First-principles data

crystal  symmetry  system  functional  remark  result
rhombohedral Hf2ZrTiN4(11-20)  R-3m  thickness t = 6.3 Å  optPBE-vdW  doubtful  density of states within about 0.2 eV of the Fermi energy 0.560 states/eV per atom
MgTi2Mo  P4/mmm  (110) surface, 11.4 Å film  DFT (LDA)  -  density of states within about 0.2 eV of the Fermi energy 1.265 states/eV per atom
tetragonal SrCa2Ga2  P4/mbm  -  DFT-r2SCAN  doubtful  density of states within about 0.2 eV of the Fermi energy 0.553 states/eV per atom
monoclinic MnSbTe(001)  P2_1/c  thickness t = 5.9 Å  PBEsol+SOC  -  density of states within about 0.2 eV of the Fermi energy 0.536 states/eV per atom; maximum atom-resolved spin moment 2.901 μB; largest single-atom μ_orb (magnitude) 0.050 μB
PrCrO4  I41/amd  (110) surface, 7.7 Å film  SOGGA  -  density of states within about 0.2 eV of the Fermi energy 1.302 states/eV per atom; DOS spin polarization near EF 100 %; maximum atom-resolved spin moment 1.872 μB
Ti4IrRh  P4/mmm  -  DFT-r2SCAN  -  density of states within about 0.2 eV of the Fermi energy 0.389 states/eV per atom
tetragonal HfZr4Zn  P4/mmm  -  DFT (LDA)  -  density of states within about 0.2 eV of the Fermi energy 1.337 states/eV per atom
tetragonal CaTi2Ga4(100)  I4/mmm  thickness t = 6.8 Å  DFT-PBEsol  -  density of states within about 0.2 eV of the Fermi energy 0.758 states/eV per atom
Ti5MoMn6  -  slab model of the (001) surface, ~12 Å thick ({110} of the parent cubic lattice), outermost Ti replaced by Zr  DFT-PBEsol  -  density of states within about 0.2 eV of the Fermi energy 0.884 states/eV per atom; DOS spin polarization near EF -29.51 %; maximum atom-resolved spin moment 1.649 μB
tetragonal NiAl5(110)  P4/mmm  thickness t = 9.9 Å  HLE17  -  density of states within about 0.2 eV of the Fermi energy 0.377 states/eV per atom
hexagonal NbRuGe(11-20)  P-6m2  thickness t = 4.2 Å  DFT-HSE06  doubtful  density of states within about 0.2 eV of the Fermi energy 0.660 states/eV per atom
tetragonal Hf2Au3(100)  P4/nmm  thickness t = 7.0 Å  rev-vdW-DF2  -  density of states within about 0.2 eV of the Fermi energy 0.635 states/eV per atom